Calculated properties

- BSG (Si30B8O72, B:Si = 4:15), one NH3 molecule, at one cell's bottleneck, in a ring of 7 Si and 7 O atoms, centred 1.85 Å from the nearest atom of the undisturbed glass, closest contact H to O 2.01 Å, at the transition state: r²SCAN+rVV10 (remark: the glass is a bond-switching model; a lower path may be missing) harmonic vibrational frequency of the guest's highest mode with the glass atoms frozen 3650 cm⁻¹, rigid-host harmonic frequency ω of guest mode 2 (in descending order of frequency) 3580 cm⁻¹, 3rd highest harmonic frequency of the guest (host atoms fixed) 3480 cm⁻¹, 4th highest harmonic frequency from the guest-only partial Hessian 1650 cm⁻¹, 5th highest harmonic frequency from the guest-only partial Hessian 1640 cm⁻¹, 6th highest harmonic frequency from the guest-only partial Hessian 1160 cm⁻¹
- gaseous SbMe2(iPr), name: isopropyldimethylantimony: G0W0@ωB97X-D3(BJ)//ωB97X-D3(BJ) (remark: not checked against measurements) electron binding energy of occupied level 8, numbered downward from the highest with degenerate levels taken together 14.8 eV, electron binding energy of occupied level 9, numbered downward from the highest with degenerate levels taken together 15.4 eV, electron binding energy of occupied level 10, numbered downward from the highest with degenerate levels taken together 16.5 eV, electron binding energy of occupied level 11, numbered downward from the highest with degenerate levels taken together 19.2 eV, electron binding energy of occupied level 12, numbered downward from the highest with degenerate levels taken together 21.9 eV, electron binding energy of occupied level 13, numbered downward from the highest with degenerate levels taken together 22.3 eV
- gaseous SiMe2(OH), name: hydroxodimethylsilicon: binary-encounter-Bethe (BEB) theory on G0W0 levels//ωB97X-D3(BJ) (remark: this method missed its lab check) peak total electron-impact ionisation cross-section 11.9 Å²
- α-quartz GeO2 (P3121, no. 152), N(O), M_tot = 1 μ_B at q = 0, M_tot = 0 μ_B at q = -1: DFT-r2SCAN (remark: from an extrapolated curve; such barriers missed their lab check, and real ones can be far lower) Eb,p (classical, CC diagram, q = -1 before capture) 0.69 eV
- HfO2 (Pca21), N on O's site next to Ta on Hf's site, charge +1, spin 1/2, on the O site with 3 Hf at a mean 2.10 Å, about C1 symmetry, nucleus: O with 1 Ta at 2.14 Å and 3 Hf at 2.16 to 2.28 Å, 2.63 Å from the atom with the most spin: DFT-HSE06 (remark: the electron may be partly the host's own) ¹⁷O isotropic hyperfine coupling constant -18.0 MHz, A_dip(¹⁷O) (A∥ = A_iso + 2A_dip) -7.31 MHz, ¹⁷O quadrupolar coupling constant CQ -2.62 MHz, EFG asymmetry (Vxx − Vyy)/Vzz 0.39, net unpaired spin inside the atomic Voronoi polyhedron 0.043 electrons, PAW-sphere s spin population of the atom 0.002 electrons
- Si dangling bond (backed by two N and one O) with an added NH2 near the Si4O5N2/Si(001) interface, at a depth of 4.1 Å in amorphous Si4O5N2 from interface 1: HISS (remark: one site in one model; shallow levels aren't counted; a lower structure may be missing; the passivant also bonds to other atoms) single stable charge state over the full range of EF in the Si gap 0.00 e
- 1H-WSe2 monolayer (free-standing) with two nearest-possible Se vacancies on opposite faces, plus one Br atom: r²SCAN+rVV10 (remark: barely checked against measurements) binding energy at the most stable site (relative to the free atom, positive if bound) 2.63 eV, formation energy at the deepest site with ½ Br2 as reference -1.48 eV, deepest-site energy referenced to an adatom on the defect-free sheet -1.81 eV
- (Y, V)-codoped t-HfO2 (P42/nmc) with dopants on 6.25% and 6.25% of cation sites, respectively, fully relaxed Hf28Y2V2O64 supercell, one special quasi-random structure: DFT-r2SCAN (remark: the same calculation in r2SCAN+rVV10 missed its lab check; the tetragonal cell is distorted, and is tetragonal only on average) E − E_Pca2_1 -9.7 meV per formula unit